{"formula": "Ga2SnSe4", "sg": "Cccm", "xc": "r2SCAN + SOC", "intrinsic S at T = 900 K (DOS scattering model) [μV K⁻¹]": 268}
{"formula": "AgIn3P2Se2", "sg": "P-4m2", "case": "mobile holes (h⁺)", "xc": "r2SCAN + SOC", "remark": "The undoped crystal's own electrons and holes change the coefficient by 10 μV/K or more up to 10¹⁸ per cm³ at 600 K and up to 10¹⁹ at 900 K, and the second set's often at heavier doping and lower temperature too. Those values, of which some even have their sign reversed, hang on the gap, and on giving electrons and holes the same relaxation time. r2SCAN usually makes a gap too narrow. HSE06 gives these bands a gap of 0.92 eV", "Seebeck coefficient at 600 K and a carrier concentration of 1e+18 cm⁻³ [μV K⁻¹]": 322, "Seebeck coefficient at 600 K and a carrier concentration of 1e+19 cm⁻³ [μV K⁻¹]": 472, "Seebeck coefficient at 600 K and a carrier concentration of 1e+20 cm⁻³ [μV K⁻¹]": 287, "Seebeck coefficient at 600 K and a carrier concentration of 1e+21 cm⁻³ [μV K⁻¹]": 124}
{"formula": "cubic yttria", "sg": "Ia-3", "xc": "DFT-r2SCAN", "maximum polar-mode LO frequency ωLO [cm⁻¹]": 620}
{"formula": "HgZn3S4", "sg": "Pmn21", "xc": "DFT-r2SCAN", "remark": "signs depend on the cell's orientation", "piezoelectric modulus e15 [C m⁻²]": -0.18, "piezoelectric modulus e24 [C m⁻²]": -0.18, "piezoelectric modulus e31 [C m⁻²]": -0.23, "piezoelectric modulus e32 [C m⁻²]": -0.23, "piezoelectric modulus e33 [C m⁻²]": 0.29}